First-principles data

Within optB88-vdW on rev-vdW-DF2 geometries, an ordered monolayer of the amine C6H7N (R-NH2 → RNH2*, R = phenyl) on bare Cu(111) (remark: this kind of calculation missed its lab check; at one density or more, not every molecule is bonded to the surface) is found to have a packing density with the lowest energy per molecule among 3.64, 4.55 and 5.21 of 3.64 molecules/nm².
Within optB88-vdW on rev-vdW-DF2 geometries, an ordered monolayer of the amine C12H27N (R-NH2 → RNH2*, R = dodecyl) on bare Cu2O(111) (remark: this kind of calculation missed its lab check; a non-stoichiometric surface may be more stable; at one density or more, not every molecule is bonded to the surface; at one density or more, includes a rearrangement of the surface) is found to have a packing density with the lower energy per molecule (3.23 vs. 4.84) of 3.23 molecules/nm².
Within r2SCAN+rVV10 on rev-vdW-DF2 geometries, an ordered monolayer of the amine C12H27N (R-NH2 → RNH2*, R = dodecyl) on clean (001) surface of monoclinic WO3 (remark: this kind of calculation missed its lab check) is found to have a packing density with the lower energy per molecule (1.84 vs. 3.69) of 3.69 molecules/nm².
Within BEEF-vdW on rev-vdW-DF2 geometries, an ordered monolayer of the thiol C2H6S (R-SH → RS* + H*, R = ethyl, H* on a surface anion) on clean (-111) surface of monoclinic HfO2 (remark: this kind of calculation missed its lab check; at one density or more, protons moved, so the layer isn't quite the equation's product) is found to have a packing density with the lower energy per molecule (2.29 vs. 4.58) of 2.29 molecules/nm².
An ordered monolayer of the phosphonic acid C4H11O3P (R-PO(OH)2 → RPO3* + H2, R = butyl) on adsorbate-free Mo(110) surface was studied in BEEF-vdW on rev-vdW-DF2 geometries (remark: this kind of calculation missed its lab check), where its packing density with the lowest energy per molecule among 3.58, 4.09 and 4.77 equals 3.58 molecules/nm².
An ordered monolayer of the thiol C4H10S (R-SH → RS* + ½ H2, R = butyl) on bare W(110) was studied in optB88-vdW on rev-vdW-DF2 geometries (remark: this kind of calculation missed its lab check), where its packing density with the lowest energy per molecule among 3.54, 4.04 and 4.72 equals 3.54 molecules/nm².
An ordered monolayer of the thiol C2H6S (R-SH → RS* + ½ H2, R = ethyl) on bare Ru(0001) was studied in rev-vdW-DF2 (remark: this kind of calculation missed its lab check), where its packing density with the lowest energy per molecule among 3.97, 4.54 and 5.29 equals 4.54 molecules/nm².
Within BEEF-vdW on rev-vdW-DF2 geometries, an ordered monolayer of the alcohol C8H18O (R-OH → RO* + H*, R = octyl, H* on a surface anion) on bare anatase TiO2(101) (remark: this kind of calculation missed its lab check; at one density or more, protons moved, so the layer isn't quite the equation's product) is found to have a packing density with the lowest energy per molecule among 2.58, 3.45 and 5.17 of 2.58 molecules/nm².
Within BEEF-vdW on rev-vdW-DF2 geometries, an ordered monolayer of the silanetriol C8H20O3Si (O-H* + R-Si(OH)3 → O-Si(OH)2R* + H2O, R = octyl) on (101) face of α-cristobalite (SiO2) bearing 4.9 single silanol groups per square nanometre (remark: this kind of calculation missed its lab check; the silanes aren't cross-linked) is found to have a packing density with the lower energy per molecule (2.45 vs. 4.9) of 2.45 molecules/nm².
Within rev-vdW-DF2, an ordered monolayer of the thiol C12H26S (R-SH → RS* + H*, R = dodecyl, H* on a surface anion) on pristine (0001) face of the α polymorph of Al2O3 (remark: this kind of calculation missed its lab check) is found to have a packing density with the lowest energy per molecule among 2.56, 3.41 and 5.11 of 2.56 molecules/nm².
An ordered monolayer of the sulfonic acid C12H26O3S (R-SO3H → RSO3* + ½ H2, R = dodecyl) on clean TiN(100) surface was studied in optB88-vdW on rev-vdW-DF2 geometries (remark: this kind of calculation missed its lab check), where its packing density with the lowest energy per molecule among 3.2, 3.74 and 4.48 equals 3.20 molecules/nm².
An ordered monolayer of the phosphonic acid C12H27O3P (R-PO(OH)2 → RPO3H* + ½ H2, R = dodecyl) on adsorbate-free Co(0001) surface was studied in rev-vdW-DF2 (remark: this kind of calculation missed its lab check), where its packing density with the lowest energy per molecule among 3.17, 3.81 and 4.76 equals 3.17 molecules/nm².
Within rev-vdW-DF2, an ordered monolayer of the carboxylic acid C5H10O2 (R-COOH → RCOO* + ½ H2, R = butyl) on bare Ag(111) (remark: this kind of calculation missed its lab check) is found to have a packing density with the lowest energy per molecule among 3.97, 4.63 and 5.56 of 3.97 molecules/nm².
An ordered monolayer of the phosphonic acid C6H7O3P (R-PO(OH)2 → RPO3H* + ½ H2, R = phenyl) on adsorbate-free Ta(110) surface was studied in BEEF-vdW on rev-vdW-DF2 geometries (remark: this kind of calculation missed its lab check; at one density or more, a proton has passed between the heads, so the equation gives their average form), where its packing density with the lowest energy per molecule among 3.72, 4.35 and 5.21 equals 4.35 molecules/nm².